Simulation summary

Q: What does evGW0 from r²SCAN give for Sr2AlAsO6 [#225]?
A: The E_g^dir (evGW₀) is 4.58 eV.

Task: estimate the evGW0 from r²SCAN result for Sc3AlO6 [R-3].
Answer: E_g^dir (evGW₀) 7.76 eV

Task: estimate the evGW0 from r²SCAN result for Al2SiO5 [#58].
Answer: E_g^dir (evGW₀) 8.74 eV
When Al2SiO5 (Pnnm) is measured, the band gap is 9.2 eV (andalusite, 300 K, normal-incidence specular reflectance).

Task: estimate the evGW0 from r²SCAN result for Mg7O6(OH)2 [P-3m1].
Answer: E_g^dir (evGW₀) 8.19 eV

Q: What does evGW0 from PBE give for Sr2CoTaO6 [#225]?
A: The E_g^dir (evGW₀) is 2.66 eV.

Task: estimate the evGW0 from r²SCAN result for LiSiBO4 [I-4].
Answer: E_g^dir (evGW₀) 11.21 eV

Task: estimate the evGW0 from r²SCAN result for KNaSc2O4 [#166].
Answer: E_g^dir (evGW₀) 7.39 eV

Task: estimate the evGW0 from r²SCAN result for Ba(BrO3)2·H2O [#15].
Answer: E_g^dir (evGW₀) 8.11 eV

Q: What does evGW0 from r²SCAN give for K2MgCl4 [#139]?
A: The E_g^dir (evGW₀) is 8.86 eV.

Q: What does evGW0 from r²SCAN give for LiMgAlO3 [#12]?
A: The E_g^dir (evGW₀) is 9.69 eV.

Task: estimate the evGW0 from r²SCAN result for monoclinic CaSi2O5.
Answer: E_g^dir (evGW₀) 8.96 eV

Task: estimate the evGW0 from r²SCAN result for Ca2(PO4)I [#14].
Answer: E_g^dir (evGW₀) 7.00 eV

Task: estimate the evGW0 from r²SCAN result for brucite Mg(OH)2.
Answer: E_g^dir (evGW₀) 8.69 eV

Task: estimate the evGW0 from r²SCAN result for Na2ZrO3 [#12].
Answer: E_g^dir (evGW₀) 7.43 eV

Task: estimate the evGW0 from r²SCAN result for ice VIII (H2O) [#141].
Answer: E_g^dir (evGW₀) 10.29 eV
When H2O (ice, P63/mmc) is measured, the optical gap is 7.4 eV (ultraviolet absorption edge).